| Formula | Space group | System | measured | Theory | Remark | Result |
|---|---|---|---|---|---|---|
| CoRu2Ag | P4/mmm, No. 123 | constrained to the CoRu2Cu lattice | - | PBEsol+DMFT | - | largest lasting moment of a d shell in the paramagnet 0.405 μB; largest instantaneous moment of a d shell 1.559 μB; mass enhancement of the quasiparticles 1.468 |
| Cd5Zn3S7Te | Cm, No. 8 | - | - | Stillinger-Weber (force field) | without LO-TO splitting | top optical phonon 431 cm⁻¹ |
| Cu2AlBS4 | Aem2 | - | - | DFT (PBEsol) | doubtful | hole mass (harmonic mean over directions) 0.777 m_e |
| Ag4Mg5Tl | P4/mmm, No. 123 | - | - | DFT (r2SCAN) | - | reflectance at 589 nm 80.84 %; refractive index at 589 nm 1.230; extinction coefficient at 589 nm 4.551; refractive index at 193 nm 0.546; extinction coefficient at 193 nm 1.423 |
| YFeB | P4/nmm, No. 129 | under biaxial strain of +3% in the (001) plane | - | MS1 | doubtful | energy relative to the unstrained cell 22.01 meV/atom; mean in-plane stress, positive in tension 1.450 GPa |
| BaMoSe3 | P6_3/mmc, No. 194 | P = 1 GPa | - | hybrid DFT (HSE06) | - | net moment 0.32 μB per atom |
| Ti2WGe2 | P4/mbm, No. 127 | - | - | rev-vdW-DF2 | - | energy of formation -0.42 eV per atom |
| K2UO4 (potassium uranate) | I4/mmm, No. 139 | biaxially strained by +3% in the (100) plane, cell otherwise fixed | - | AK13 | - | mean electronic relative permittivity 3.427; long-wavelength refractive index (mean over directions) 1.851 |
| CdO | Fm-3m | - | Debye temperature = 255 K (NaCl type, 298 K, diffraction, X-ray Debye-Waller factors) | DFT (PBEsol) | - | longitudinal speed of sound in a polycrystal 5.090 km/s; transverse speed of sound in a polycrystal 2.450 km/s; elastic Debye temperature 348.4 K |
| Zr2Al3 | Fdd2, No. 43 | under biaxial strain of -2% in the (001) plane | - | DFT (r2SCAN) | - | volume 18.1 Å³ per atom |
| In2Al3As3P2 | Imm2 | - | - | PET-MAD-S 1.6 (machine-learned potential) | - | volume 24.0 Å³ per atom |
| InCuGa2Te4 | I-42m, No. 121 | - | - | hybrid DFT (HSE06) | - | theoretical band gap 0.00 eV |
| HgGa4As4S | R3m, No. 160 | biaxially strained by +2.4% in the (10-10) plane, cell otherwise fixed | - | DFT (r2SCAN) | doubtful: the gap is so narrow that the bands may be inverted | mean electron mass 0.03 electron masses |
| BaSc2Te4O12 | P-1, No. 2 | -1.2% uniaxial strain parallel to [100] | - | hybrid DFT (HSE06) | - | theoretical smallest direct gap 4.902 eV; median energy of the optical transitions 8.849 eV |
| MnFe3Pd3Ni | Pmm2, No. 25 | P = 8 GPa | - | PBEsol+DMFT | - | largest lasting moment of a d shell in the paramagnet 3.683 μB; largest instantaneous moment of a d shell 3.816 μB |
| PbVO3 | P4/mmm, No. 123 | - | - | DFT (PBEsol) | - | density of states within about 0.4 eV of the Fermi level 0.400 states/eV per atom; shear modulus (Hill average) 95.77 GPa; Young's modulus (Hill average) 248.6 GPa; Poisson's ratio (Hill average) 0.298; longitudinal speed of sound in a polycrystal 6.097 km/s; transverse speed of sound in a polycrystal 3.272 km/s |
| CaRuO4 | I41/amd | - | - | SCAN | - | largest spin moment on one atom 0.000 μB |
| YNi2P2 | Fddd, No. 70 | - | - | BEEF-vdW | - | volume 15.2 Å³ per atom |
| Cu2Ag7 | P-31m, No. 162 | P = 12 GPa | - | rMS-RPBEl | - | density of states within about 0.2 eV of the Fermi level 0.230 states/eV per atom |
| Bi2GaSbTe6 | Pm, No. 6 | - | - | hybrid DFT (HSE06) | doubtful: it includes the strain energy of another functional's geometry | energy of formation -0.20 eV per atom |
| MgSc2Fe | P4/mmm, No. 123 | under biaxial strain of +2% in the (001) plane | - | DFT-LDA | - | density of states within about 0.2 eV of the Fermi level 0.504 states/eV per atom; mean in-plane stress, positive in tension 2.448 GPa |
| ScHf2As | Cmcm | - | - | DFT (PBEsol) | - | volume 19.9 Å³ per atom |
| V5ReRu4 | P4/mmm, No. 123 | - | - | DFT (r2SCAN) | - | energy of formation -0.32 eV per atom |
| AgAlS2 (silver aluminum sulfide) | P3m1, No. 156 | [1-100]–[0001] shear strain: +3% | - | DFT-LDA | - | hole mass (harmonic mean over directions) 0.683 m_e; energy relative to the unstrained cell 1.018 meV/atom; shear stress 0.633 GPa |